We ran r2SCAN+rVV10 on neutral Nb on the Ni site (NbNi) in NiNbSi (F-43m) (24-atom simulation cell, with respect to the elemental phases) (remark: doubtful: it includes the strain energy of another functional's geometry) and found that its E_f is 2.60 eV. When a neutral W-on-Mo antisite (site 1 of 3) in WMo3S8 (Pmm2) (24-atom cell, from the pure elements) is calculated with PBE+D3(BJ), the E_f is 0.19 eV. We ran GGA-PBEsol on neutral Ti on the Al site (TiAl) (site 1 of 2) in Al6TiTa (P-6m2) (24-atom simulation cell, with respect to the elemental phases) and found that its E_f is -0.34 eV. When neutral interstitial H (H_i) in Al5GaN6 (Cm) (36-atom simulation cell, with respect to the elemental phases) is calculated with MACE-MPA-0+D3(BJ) (machine-learned potential), the E_f is 1.57 eV. We ran GGA-PBEsol on a neutral Ta vacancy in rock-salt TaC (Fm-3m) (32-atom cell, Ta-rich) (remark: doubtful) and found that its E_f is 4.61 eV. When neutral Ir on the Cu site (IrCu) in Al4Cu2CoIr (Cmm2) (32-atom simulation cell, with respect to the elemental phases) is calculated with SevenNet-l3i5 (machine-learned potential), the E_f is -0.79 eV. We ran GGA-PBEsol on a neutral Te vacancy (VTe) (site 1 of 3) in Zn4Cd2Se3Te3 (P3m1) (36-atom simulation cell, with respect to the elemental phases) and found that its E_f is 3.12 eV. We ran PET-OMat-S (machine-learned potential) on neutral interstitial N (N_i) in CoMnNa2As2 (P-4m2) (24-atom simulation cell, with respect to the elemental phases) and found that its E_f is 1.08 eV. We ran r²SCAN on a neutral C vacancy (VC) in MAX-phase GaMo2C (32-atom simulation cell, with respect to the elemental phases) and found that its E_f is 0.05 eV. We ran GGA-PBE on a neutral Al vacancy (next to 6 Al, 2 Ir, 2 Ni and 4 Ru) in Ru3IrNi2Al6 (P4mm) (24-atom cell, from the pure elements) (remark: doubtful: it includes the strain energy of another functional's geometry) and found that its E_f is 3.51 eV. We ran PW91 on a neutral As vacancy (VAs) (site 3 of 3) in ordered Ga0.5Al0.5As0.75Sb0.25 (R3m) (32-atom simulation cell, with respect to the elemental phases) (remark: doubtful: it includes the strain energy of another functional's geometry) and found that its E_f is 2.84 eV. We ran GGA-PBEsol on a neutral Ti vacancy (VTi) in hexagonal TiB2 (supercell of 24 atoms, under boron-rich conditions) and found that its E_f is 2.56 eV. We ran GGA-PBE on neutral interstitial O (O_i) in cubic NbC (32-atom simulation cell, with respect to the elemental phases) and found that its E_f is 1.90 eV. We ran GGA-PBEsol on the neutral vacancy (VPd) in Pd (Fm-3m) (27-atom simulation cell, with respect to the elemental phases) and found that its E_f is 1.52 eV. Experimentally, Pd (fcc, Fm-3m) has a vacancy formation energy of 1.85 eV. When a neutral Ta vacancy (VTa) in TaN (P-3m1) (supercell of 36 atoms, under nitrogen-rich conditions) is calculated with WC (remark: doubtful: it includes the strain energy of another functional's geometry), the E_f is 0.08 eV. When neutral Cd on the P site (CdP) in Cd2PCl (R3m) (28-atom simulation cell, with respect to the elemental phases) is calculated with GGA-PBE (remark: doubtful: it includes the strain energy of another functional's geometry), the E_f is 1.44 eV. When neutral La on the Ru site (LaRu) in Ru2LaAs2 (I4/mmm) (25-atom simulation cell, with respect to the elemental phases) is calculated with PET-OMat-S (machine-learned potential), the E_f is 2.22 eV. We ran rev-vdW-DF2 on neutral C on the Si site (CSi) in SnSi2C3 (Imm2) (30-atom simulation cell, with respect to the elemental phases) (remark: doubtful: it includes the strain energy of another functional's geometry) and found that its E_f is 4.03 eV. When a neutral Cr vacancy (VCr) in MnCrB2 (Amm2) (24-atom simulation cell, with respect to the elemental phases) is calculated with PET-OMat-S (machine-learned potential), the E_f is 2.59 eV. We ran PBEsol+D3(BJ) on a neutral native N interstitial (N_i) in Al2NP (R3m) (biaxially strained by +0.75% in the (0001) plane (ordered-cell indices), supercell of 28 atoms, chemical potentials of the pure elements) (remark: doubtful: it includes the strain energy of another functional's geometry) and found that its E_f is -0.29 eV. We ran r2SCAN+D3(BJ) on neutral S on the Te site (STe) in ordered HfS0.5SeTe0.5 (P3m1) (24-atom simulation cell, with respect to the elemental phases) and found that its E_f is -1.31 eV. We ran MACE-MPA-0 (machine-learned potential) on a neutral Zn vacancy (VZn) (site 3 of 5) in Zn5MgO6 (P3m1) (36-atom simulation cell, with respect to the elemental phases) and found that its E_f is 4.41 eV. We ran PET-OMat-S (machine-learned potential) on a neutral Ta vacancy (VTa) in Al12WNbTa2 (Pmmm) (32-atom simulation cell, with respect to the elemental phases) and found that its E_f is 2.03 eV. When a neutral Sn vacancy (VSn) (site 2 of 4) in SnC (R3m) (supercell of 32 atoms, under carbon-rich conditions) is calculated with GGA-PBEsol, the E_f is 3.94 eV.